Simulation summary

RPBE predicts that pseudomorphic vanadium on titanium (0001) (remark: the same calculation in r2SCAN+rVV10 missed its lab check on wetting; the slab's magnetism may be an artefact) has an energy per atom to add ML 3, referenced to strain-free bulk metal of 0.25 eV. DD-r2SCAN predicts that the C_N–v_N complex in AlN (lowest-energy configuration for each charge state) (remark: not checked against measurements) has a relaxation volume in charge state 0 of 2.8 Å^3, a formation energy sensitivity to equibiaxial tensile strain in the (001) plane for the defect with charge 0, ∂E_form/∂ε of -95 meV/%, a lowest slope of formation energy vs. tensile strain among defect orientations, uniaxial stress along [100], charge 0 of -38 meV/% and a strain derivative of the defect formation energy for uniaxial stress along [100] (tensile strain positive), charge state 0, maximum over defect orientations of -24 meV/%. r²SCAN gives an O atom (bonded to 2 In and 2 Zn; 3.81 Å from the defect) at an O vacancy holding two H (charge +2; as one H on metal and a hydroxyl; the missing O was bonded to 2 In and 2 Zn; nearest metals Zn at 1.8 Å, Zn at 2.3 Å, In at 2.5 Å, In at 2.6 Å and Zn at 2.8 Å) in amorphous In-Zn-O with In:Zn = 1:3 (remark: such values missed their lab check; a learned potential made the glass) a C_Q(¹⁷O) of 2.02 MHz and an asymmetry parameter η of the electric field gradient tensor of 0.45. ωB97M-V without VV10//ωB97X-D3(BJ) gives gaseous Zn(CF3) (name: (trifluoromethyl)zinc) a permanent dipole moment (PDM) of 2.72 D. r2SCAN+rVV10 gives the etch step (*NH)(*O)2SiF + HF(g) + HF(g) → (*NH)(*O)SiF2 + *OH + HF(g) (HF breaking the Si-O back bond, with a second HF as the proton's relay; NH in place of one of the site's O neighbours) on single-silanol-terminated (101) surface of α-cristobalite SiO2 with a hydroxyl density of 4.9 nm⁻² (simulation cell of 1.63 nm²) (remark: so low a frequency is only rough) a lower bound on the imaginary frequency of the transition state of 137 1/cm. optB88-vdW//rev-vdW-DF2 gives decomposition of adsorbed CHCC(C)CC to adsorbed CCCC and adsorbed CHC on the Ru(10-11) surface (remark: not checked against measurements) a ΔE_rxn (species adsorbed separately) of -0.25 eV. optB88-vdW//rev-vdW-DF2 gives BF adsorbed on Mo(321) precovered with 23.4 B per nm² (1.11 nm² cell) (remark: the same calculation in rev-vdW-DF2 missed its lab check on clean surfaces; the layer has a lower arrangement that the search missed) an E_form (ref. BH3(g), HF(g), H2(g)) of -2.41 eV and an adsorption energy penalty vs. the clean surface (positive = weaker binding) of 0.29 eV. r2SCAN on r2SCAN+rVV10 geometries gives the reaction Si-H + HF → Si-F + H2 of one molecule with one Si-H bond in hydrogenated amorphous silicon nitride (SiN:H) with 20% H (modelled as Si44N62H26) (at one 1.47 Å bond picked as typical, with the attacked Si bonded to H at 1.47, N at 1.74, N at 1.75 and N at 1.77 Å, and the leaving H to 1 Si) (remark: not checked against measurements; the glass is a bond-switching model) an energy of the pre-reaction complex relative to the gas-phase molecule and the bare glass of -0.62 eV. r²SCAN gives H at an interstitial site in a-InGaZnO4 (q = -1, hydroxyl, r(O–Ga) = 1.90 Å, r(O–In) = 2.25 Å, r(H···O) = 1.87 Å for the next-nearest O) (remark: a learned potential made the glass; this method's wavenumbers just missed their lab check) a harmonic ν(O-H) of 3301 1/cm, an O-H bond length of 0.988 Å and a Bader charge of the hydrogen atom of 0.61 e. HSE06 on r2SCAN geometries gives an O atom (bonded to 4 In at 2.16 to 2.31 Å) in amorphous In-Zn-O with In:Zn = 1:1 (no defects, quench #3) (remark: such values missed their lab check; a learned potential made the glass) a C_Q(¹⁷O) of 1.68 MHz. DD-RSH-CAM gives La_Ce in ceria (CeO2) (remark: this method missed its lab check) a max. stable charge state q of 3 e and a lowest stable net charge of -1 e. HSE06 on r2SCAN+rVV10 geometries predicts that layered hexagonal (held flat) GaN with Mg on 16.7% of the cation sites and Hf on 16.7% of the cation sites (stress-free, one quasi-random Ga32Mg8Hf8N48 cell) (remark: not checked against measurements) has an E_VBM − E_VBM(wurtzite), aligned at the anions of 0.42 eV and a CBO with respect to the wurtzite phase (anion-aligned, positive if higher than in wurtzite) of 0.10 eV. a collision-limit estimate on ωB97M(2)//PBE0-D3(BJ) gives the gas-phase reaction NiCl2(cod) → NiCl2 + cod (cod: 1,5-cyclooctadiene) (remark: not checked against measurements; a ground state's spin is unsure) a log10 of the upper limit to the high-pressure-limit rate constant (s⁻¹) at 200 °C of 3.9, a log10 of the upper limit to the high-pressure-limit rate constant (s⁻¹) at 300 °C of 6.4 and a log10 of the upper limit to the high-pressure-limit rate constant (s⁻¹) at 400 °C of 8.1. r2SCAN on r2SCAN+rVV10 geometries gives reacted 3-hexyne (inserted into a surface Si-Si bond) on Si(100)-(2×1), with one H on each dimer atom (coverage 0.85 per nm²) (remark: other products may be lower) a ΔVL on adsorption with respect to the adsorbate-free substrate of -0.43 eV. scalar-relativistic r2SCAN gives a two-atom system of uncharged S and Co in free space (unrestricted formalism, lowest electronic state obtained) a N_α − N_β at R = 0.6 Å of 1, a N_α − N_β at R = 0.7 Å of 1, a N_α − N_β at R = 0.8 Å of 1, a N_α − N_β at R = 0.9 Å of 1, a N_α − N_β at R = 1 Å of 3 and a N_α − N_β at R = 1.1 Å of 3. B3LYP-D4/C-PCM gives the second intermediate in the aqueous cleavage of the B-O bond of B(OH)F-OSi(OH)3 (a cluster model of borosilicate glass) by H3PO4 (3 further explicit waters, etchant at 1 mol/L, associative path; at this point: adduct) an interatomic distance r(B-O) for the bond to the departing group of 1.609 Å.